{"compound": "1T-tantalum disulfide", "space_group": "P-3m1", "method": "MN15-L", "density of states within about 0.4 eV of the Fermi level [states/eV per atom]": 0.450}
{"compound": "ZrTiS2", "space_group": "Pmmn", "system": "2 + 2 superlattice", "method": "OFR2", "density of states within about 0.4 eV of the Fermi level [states/eV per atom]": 0.535}
{"compound": "tetragonal Pt2NdGe2", "space_group": "I4/mmm", "method": "PBEsol+SOC", "density of states within about 0.4 eV of the Fermi level [states/eV per atom]": 1.842, "largest spin moment on one atom [μB]": 3.051, "largest orbital moment on one atom, in size [μB]": 2.349}
{"compound": "TiNbMoRu4Ag", "space_group": "P4/mmm", "system": "1 + 1 superlattice", "method": "DFT-LDA", "density of states within about 0.4 eV of the Fermi level [states/eV per atom]": 0.611}
{"compound": "orthorhombic Al2Pt2Co", "space_group": "Imm2", "method": "v2-sregTM", "density of states within about 0.4 eV of the Fermi level [states/eV per atom]": 0.679}
{"compound": "monoclinic HgIn4SeS2", "space_group": "P2/m", "method": "DFT-LDA", "density of states within about 0.4 eV of the Fermi level [states/eV per atom]": 0.371}
{"compound": "tetragonal RuCo3Y2Si4", "space_group": "P-4m2", "method": "GGA-PBEsol", "density of states within about 0.4 eV of the Fermi level [states/eV per atom]": 0.597, "spin polarisation near the Fermi level [%]": 3.50}
{"compound": "orthorhombic CoW", "space_group": "Pmma", "method": "r2SCAN meta-GGA", "density of states within about 0.4 eV of the Fermi level [states/eV per atom]": 0.865}
{"compound": "orthorhombic Al4NiPt2Co", "space_group": "Pmmm", "method": "optB88-vdW", "density of states within about 0.4 eV of the Fermi level [states/eV per atom]": 0.460, "spin polarisation near the Fermi level [%]": -7.31, "largest spin moment on one atom [μB]": 0.539}
{"compound": "rhombohedral tantalum diselenide (TaSe2)", "space_group": "R-3m", "method": "HSE06+D3(BJ)", "density of states within about 0.4 eV of the Fermi level [states/eV per atom]": 0.391}
{"compound": "PtIn2", "space_group": "Fm-3m", "method": "MS0", "density of states within about 0.4 eV of the Fermi level [states/eV per atom]": 0.375}
{"compound": "monoclinic BiSnSe3", "space_group": "P2_1/m", "method": "HSE06 hybrid DFT", "density of states within about 0.4 eV of the Fermi level [states/eV per atom]": 0.341}
{"compound": "tetragonal Y6AlMgC2", "space_group": "P4/mmm", "system": "1/1 superlattice", "method": "HSE06 hybrid DFT", "density of states within about 0.4 eV of the Fermi level [states/eV per atom]": 0.439}
{"compound": "TaRhCoCd", "space_group": "I-4m2", "method": "WC", "density of states within about 0.4 eV of the Fermi level [states/eV per atom]": 0.488}
{"compound": "tetragonal LaCaSe2", "space_group": "P4/mmm", "method": "r2SCAN+SOC", "density of states within about 0.4 eV of the Fermi level [states/eV per atom]": 0.353}
{"compound": "marcasite-type osmium dinitride", "method": "PBEsol+SOC", "density of states within about 0.4 eV of the Fermi level [states/eV per atom]": 0.364}